{"compound": "the reaction HCOOH* → HCO* + OH* on Rh(111) precovered with 6.0 CO per nm²", "system": "1.01 nm² cell", "method": "harmonic transition-state theory on rev-vdW-DF2", "remark": "this method missed its lab check on clean surfaces' barriers; the barrier may be too high, as the path starts above the reactants' lowest state", "log10 of the forward rate constant in s⁻¹ (200 °C)": 4.2, "log10 of the forward rate constant in s⁻¹ (300 °C)": 5.5, "log10 of the forward rate constant in s⁻¹ (400 °C)": 6.4, "log10 of the backward rate constant in s⁻¹ (300 °C, per site at unit coverages)": 7.3}
{"compound": "the reaction Ir(acac)3* → Ir(acac)2* + acac* on Ir(111) precovered with 3.7 NH per nm²", "system": "1.61 nm² cell, acac: acetylacetonate", "method": "harmonic transition-state theory on r2SCAN+rVV10//rev-vdW-DF2", "remark": "the same calculation in rev-vdW-DF2 missed its lab check on clean surfaces' barriers; the search may have missed a lower arrangement of the layer; may be too fast, as any rise to the separated fragments isn't counted", "log10 of the forward rate constant in s⁻¹ (200 °C)": 0.3, "log10 of the forward rate constant in s⁻¹ (300 °C)": 1.9, "log10 of the forward rate constant in s⁻¹ (400 °C)": 3.1, "log10 of the reaction probability per collision from the gas (300 °C, if the layer doesn't block it)": -4.8}
{"compound": "reaction cyclo[CH(SiCl)CHCHCHCH]* → (Cp)* + SiCl* on Co/Si-terminated CoSi2(110)", "method": "harmonic transition-state theory on r2SCAN+rVV10//rev-vdW-DF2", "remark": "the same calculation in rev-vdW-DF2 missed its lab check on barriers", "log10 of the forward rate constant in s⁻¹ (200 °C)": 5.4, "log10 of the forward rate constant in s⁻¹ (300 °C)": 7.0, "log10 of the forward rate constant in s⁻¹ (400 °C)": 8.1, "log10 of the backward rate constant in s⁻¹ (300 °C, per site at unit coverages)": 2.3}
{"compound": "CH3CH2C(O)CHCHCCHCH* dissociation to CH3CH2C(O)CCHCCHCH* + H* at the (110) surface of molybdenum", "method": "harmonic transition-state theory on optB88-vdW//rev-vdW-DF2", "remark": "the same calculation in rev-vdW-DF2 missed its lab check on barriers", "log10 of the forward rate constant in s⁻¹ (200 °C)": 10.5, "log10 of the forward rate constant in s⁻¹ (300 °C)": 11.1, "log10 of the forward rate constant in s⁻¹ (400 °C)": 11.4, "log10 of the backward rate constant in s⁻¹ (300 °C, per site at unit coverages)": 5.9}
{"compound": "surface reaction CH3C(CH2)OH* → CH3C(CH)OH* + H* on the Si-terminated MnP-type RhSi(011) surface (axes b < a < c)", "method": "harmonic transition-state theory on rev-vdW-DF2", "remark": "this method missed its lab check on barriers", "log10 of the forward rate constant in s⁻¹ (200 °C)": 7.2, "log10 of the forward rate constant in s⁻¹ (300 °C)": 8.2, "log10 of the forward rate constant in s⁻¹ (400 °C)": 9.0, "log10 of the backward rate constant in s⁻¹ (300 °C, per site at unit coverages)": 7.9, "log10 of the reaction probability per collision from the gas (300 °C)": -0.1}
{"compound": "conversion of the ring species cyclo[C(CH3)CH2CH2CH2CH2]* to cyclo[C(CH3)CH2CH2CH2CH]* with release of H* onto Al/Sc-terminated Al3Sc(111)", "method": "harmonic transition-state theory on optB88-vdW//rev-vdW-DF2", "remark": "the same calculation in rev-vdW-DF2 missed its lab check on barriers", "log10 of the forward rate constant in s⁻¹ (200 °C)": 8.8, "log10 of the forward rate constant in s⁻¹ (300 °C)": 9.6, "log10 of the forward rate constant in s⁻¹ (400 °C)": 10.2, "log10 of the backward rate constant in s⁻¹ (300 °C, per site at unit coverages)": 6.1}
{"compound": "the reaction Mo(NH2)I* + H* → Mo(NH2)* + HI* on Mo/N-terminated β-Mo2N(001)", "method": "harmonic transition-state theory on r2SCAN+rVV10//rev-vdW-DF2", "remark": "the same calculation in rev-vdW-DF2 missed its lab check on barriers; the program warned about an electronic state; a much lower path may exist; no saddle, and the path may rise further", "log10 of the forward rate constant in s⁻¹ (200 °C, per site at unit coverages)": -24.2, "log10 of the forward rate constant in s⁻¹ (300 °C, per site at unit coverages)": -17.8, "log10 of the forward rate constant in s⁻¹ (400 °C, per site at unit coverages)": -13.4, "log10 of the backward rate constant in s⁻¹ (300 °C, per site at unit coverages)": 4.7}
{"compound": "elementary step CHCC* + * → CH* + C2* on Si-terminated TaSi2(10-12)", "method": "harmonic transition-state theory on optB88-vdW//rev-vdW-DF2", "remark": "the same calculation in rev-vdW-DF2 missed its lab check on barriers; the surface itself rearranges", "log10 of the forward rate constant in s⁻¹ (200 °C)": -2.0, "log10 of the forward rate constant in s⁻¹ (300 °C)": 0.6, "log10 of the forward rate constant in s⁻¹ (400 °C)": 2.5}
{"compound": "the reaction CHNH* → CNH* + H* on Si/Ti-terminated Ti5Si3(0001)", "method": "harmonic transition-state theory on r2SCAN+rVV10//rev-vdW-DF2", "remark": "the same calculation in rev-vdW-DF2 missed its lab check on barriers; run without spin, with rev-vdW-DF2's change with spin added; the program warned about an electronic state; the barrier may be too low, as DFT didn't follow the whole path", "log10 of the forward rate constant in s⁻¹ (200 °C)": 2.8, "log10 of the forward rate constant in s⁻¹ (300 °C)": 4.6, "log10 of the forward rate constant in s⁻¹ (400 °C)": 6.0, "log10 of the backward rate constant in s⁻¹ (300 °C, per site at unit coverages)": -2.1}
{"compound": "surface step WHCl4* + H* → WCl4* + H2* on the (110) face of tungsten", "method": "harmonic transition-state theory on r2SCAN+rVV10//rev-vdW-DF2", "remark": "the same calculation in rev-vdW-DF2 missed its lab check on barriers; only an estimate, as no saddle converged", "log10 of the forward rate constant in s⁻¹ (200 °C, per site at unit coverages)": 0.3, "log10 of the forward rate constant in s⁻¹ (300 °C, per site at unit coverages)": 2.7, "log10 of the forward rate constant in s⁻¹ (400 °C, per site at unit coverages)": 4.5, "log10 of the backward rate constant in s⁻¹ (300 °C, per site at unit coverages)": 9.0}
{"compound": "surface dissociation step TiCl3* + * → TiCl2* + Cl* on N/Ti-terminated TiN(100)", "method": "harmonic transition-state theory on r2SCAN+rVV10//rev-vdW-DF2", "remark": "the same calculation in rev-vdW-DF2 missed its lab check on barriers", "log10 of the forward rate constant in s⁻¹ (200 °C)": 2.2, "log10 of the forward rate constant in s⁻¹ (300 °C)": 4.0, "log10 of the forward rate constant in s⁻¹ (400 °C)": 5.3, "log10 of the backward rate constant in s⁻¹ (300 °C, per site at unit coverages)": 8.5}
{"compound": "surface reaction SiH(ads) → H(ads) + Si(ads) on Si-terminated C54-phase TiSi2(111)", "method": "harmonic transition-state theory on RPBE//rev-vdW-DF2", "log10 of the forward rate constant in s⁻¹ (200 °C)": 9.9, "log10 of the forward rate constant in s⁻¹ (300 °C)": 10.5, "log10 of the forward rate constant in s⁻¹ (400 °C)": 10.9}
{"compound": "the reaction C6H6* → CHCHCHCHCHCH* on Co(0001)", "method": "harmonic transition-state theory on r2SCAN+rVV10//rev-vdW-DF2", "remark": "the same calculation in rev-vdW-DF2 missed its lab check on barriers", "log10 of the forward rate constant in s⁻¹ (200 °C)": 2.2, "log10 of the forward rate constant in s⁻¹ (300 °C)": 4.0, "log10 of the forward rate constant in s⁻¹ (400 °C)": 5.2, "log10 of the backward rate constant in s⁻¹ (300 °C)": 10.1, "log10 of the reaction probability per collision from the gas (300 °C)": 0.0}
{"compound": "step AlH3(ad) + [Co(tmeda)Cl2](ad) → AlH3Cl(ad) + [Co(tmeda)Cl](ad) at the Al/Co-terminated (110) face of CoAl", "system": "tmeda: tetramethylethylenediamine", "method": "harmonic transition-state theory on rev-vdW-DF2", "remark": "this method missed its lab check on barriers; only an estimate, as no saddle converged; further bonds break past the saddle", "log10 of the forward rate constant in s⁻¹ (200 °C, per site at unit coverages)": 10.7, "log10 of the forward rate constant in s⁻¹ (300 °C, per site at unit coverages)": 10.9, "log10 of the forward rate constant in s⁻¹ (400 °C, per site at unit coverages)": 11.1, "log10 of the backward rate constant in s⁻¹ (300 °C, per site at unit coverages)": 4.8}
{"compound": "reaction Al(Me-amd)* → Al* + Me-amd* on Ru(0001)", "system": "Me-amd: N,N'-dimethylacetamidinate", "method": "harmonic transition-state theory on RPBE//rev-vdW-DF2", "log10 of the forward rate constant in s⁻¹ (200 °C)": 9.7, "log10 of the forward rate constant in s⁻¹ (300 °C)": 10.5, "log10 of the forward rate constant in s⁻¹ (400 °C)": 11.0, "log10 of the backward rate constant in s⁻¹ (300 °C, per site at unit coverages)": 9.3}
{"compound": "CHOH(a) → HCO(a) + H(a) on the Si-terminated (112) face of the tetragonal polymorph of MoSi2", "method": "harmonic transition-state theory on rev-vdW-DF2", "remark": "this method missed its lab check on barriers; the surface itself rearranges", "log10 of the forward rate constant in s⁻¹ (200 °C)": 6.2, "log10 of the forward rate constant in s⁻¹ (300 °C)": 7.5, "log10 of the forward rate constant in s⁻¹ (400 °C)": 8.4}